Calculated properties

r2SCAN+rVV10 on rescaled rev-vdW-DF2 geometries predicts that subsurface interstitial H under the Mo(111) surface (1.9 H atoms/nm², most stable site 2.15 to 4.3 Å deep) has an E_abs = E(host + H) − E(host) − ½ E(H2, gas) of 0.43 eV.

RPBE on rescaled rev-vdW-DF2 geometries gives subsurface C interstitial at the Si-terminated ZrSi2(021) surface (axes c < a < b, 1.6 C atoms/nm², most stable site 2.58 to 5.16 Å deep) (remark: the same calculation in rev-vdW-DF2 missed its lab check on pure metals) an absorption energy (C referenced to gas-phase CH4 − 2 H2, negative = exothermic) of 3.86 eV and an energy relative to the C adatom of 2.06 eV.

rev-vdW-DF2 gives subsurface F interstitial at the Al-terminated NiAl(100) surface (1.5 F atoms/nm², most stable site up to 2.15 Å deep) (remark: this method missed its lab check on pure metals; the clean slab may be magnetic) a reaction energy for HF(g) → F(absorbed) + ½ H2(g) (negative if exothermic) of 1.66 eV.

r2SCAN+rVV10 on rescaled rev-vdW-DF2 geometries gives atomic oxygen incorporated interstitially just below the (100)-oriented Rh surface (1.7 O atoms/nm², most stable site up to 2.15 Å deep) (remark: the same calculation in rev-vdW-DF2 missed its lab check on pure metals) an oxygen absorption energy from H2O gas with release of H2 gas (positive = endothermic) of 2.57 eV and an energy relative to the O adatom of 2.44 eV.

rev-vdW-DF2 predicts that subsurface C interstitial at the Al-terminated Al3Ti(110) surface (1.4 C atoms/nm², most stable site 2.15 to 5 Å deep) (remark: this method missed its lab check on pure metals) has an absorption energy (C referenced to gas-phase CH4 − 2 H2, negative = exothermic) of 1.36 eV and an energy relative to the C adatom of -0.80 eV.

r2SCAN+rVV10 on rescaled rev-vdW-DF2 geometries gives subsurface interstitial O under the Ti(0001) surface (1.9 O atoms/nm², most stable site up to 2.15 Å deep) (remark: the same calculation in rev-vdW-DF2 missed its lab check on pure metals; magnetic, but relaxed without spin) an oxygen absorption energy from H2O gas with release of H2 gas (positive = endothermic) of -3.21 eV and an energy relative to the O adatom of 0.80 eV.

rev-vdW-DF2 gives subsurface interstitial O under the Si/Ti-terminated TiSi(210) surface (axes b < c < a, 1.0 O atoms/nm², most stable site up to 2.15 Å deep) (remark: this method missed its lab check on pure metals; a host atom moved far off its site) an oxygen absorption energy from H2O gas with release of H2 gas (positive = endothermic) of -0.35 eV and an energy relative to the O adatom of 1.32 eV.

BEEF-vdW on rescaled rev-vdW-DF2 geometries gives atomic hydrogen incorporated interstitially just below the (110)-oriented Nb surface (1.6 H atoms/nm², most stable site 2.15 to 4.3 Å deep) an E_abs = E(host + H) − E(host) − ½ E(H2, gas) of -0.25 eV.